| compound | symmetry | system | theory | remark | result |
|---|---|---|---|---|---|
| silicon-rich a-SiN:H ([H] = 13 at.%, cell composition Si52N56H16) | - | reaction Si-Si + NH3 → Si-NH2 + H-Si of one molecule with one Si-Si bond, at one 2.37 Å bond picked for a low product, with the attacked Si bonded to 3 N and 1 Si, and the leaving Si to 3 N and 1 Si at angles of 98°, 98° and 117° to the bond | r2SCAN+rVV10 | the glass is a bond-switching model; other bonds change too | zero-point correction ΔE_ZPE for the intact molecule adjacent to the bond before reaction (vs. isolated molecule and pristine glass) 0.18 eV; ZPE correction to the barrier measured from the separated reactants (free gas and empty glass) 0.02 eV |
| HCOOH(ad) → HCOO(ad) + H(ad) on Cp/Rh(211) (Cp precoverage 1.7 × 10¹⁴ cm⁻²) | - | 1.78 nm² cell | RPBE//rev-vdW-DF2 | not checked against measurements; the search may have missed a lower arrangement of the layer | ΔE of reaction with adsorbates at infinite separation -1.00 eV |
| subsurface interstitial N under the Si/Ti-terminated Ti5Si3(0001) surface | - | 2.1 N atoms/nm², most stable site up to 2.15 Å deep | r2SCAN+rVV10 on rescaled rev-vdW-DF2 geometries | the same calculation in rev-vdW-DF2 missed its lab check on pure metals; the slab may have a lower magnetic state | solution energy of nitrogen with respect to gaseous NH3 less 3/2 H2 (exothermic negative) -3.48 eV; energy with respect to surface-adsorbed N -1.79 eV |
| HfS2 | P-3m1 | 1T polytype, in shear on (0001) along [1-100], other stresses relaxed | optB88-vdW | the indices depend on the axes' setting, which may be turned 180° about c from the usual one | shear force per unit deformed area at 1.4% shear strain 0.13 GPa; shear force per unit deformed area at 3.5% shear strain 0.27 GPa; shear force per unit deformed area at 7% shear strain 0.41 GPa; shear force per unit deformed area at 8.8% shear strain 0.44 GPa; shear force per unit deformed area at 10.5% shear strain 0.43 GPa; shear force per unit deformed area at 14% shear strain 0.35 GPa |
| rutile tin dioxide | - | Ca(Sn) center, net spin 2 μB at charge +2 and 3 μB at charge +1, in a metastable form at charge +2 | HISS | may be a broken-symmetry spin state; the spin is unsure; such values missed their lab check | emission FWHM at 0 K for electron capture in charge state +2 0.55 eV |
| a-GaZnO (Ga:Zn = 1:2) | - | O atom (bonded to 1 Ga and 3 Zn; 3.79 Å from the defect) at an O vacancy (charge +2; the missing O was bonded to 1 Ga and 3 Zn; nearest metals Zn at 2.1 Å, Zn at 2.3 Å, Zn at 2.5 Å, Ga at 3.1 Å and Zn at 3.3 Å) | HSE06 on r2SCAN geometries | such values missed their lab check; a learned potential made the glass; includes a lasting rearrangement of the glass | ¹⁷O quadrupole coupling C_Q (eQV_zz/h) -2.57 MHz |
| silanol-terminated SiO2 (α-cristobalite, (101) face) with 4.9 single ≡Si–OH sites per nm² | - | surface O atom (bonded to Si, and to Si of the adsorbate; 0.3 Å below the adsorbate-free surface's top heavy atom) beside the adsorbed product of the step O-SiMe2Cl* + O3 → O-SiMeCl(OOOMe)* (earlier: SiMe2Cl2 binds at O-H and loses Cl as HCl), coverage 0.61 per nm² | PBEsol ΔSCF on r2SCAN+rVV10 geometries | its lab check passed, but had no case like this; the product may have lower forms | BE(O 1s) relative to E_vac of the surface prior to adsorption (single-line experimental calibration) 537.95 eV; ΔE_B(O 1s) relative to the substrate line 0.01 eV |
| Cl-for-N substitution at the (11-21) twin interface in WC-type TaN | - | substituting for N 1.5 Å from the boundary plane, one solute atom per 0.66 nm² | r²SCAN | not checked against measurements | impurity segregation energy with respect to a substitutional lattice site in bulk TaN (negative if bound) -1.51 eV |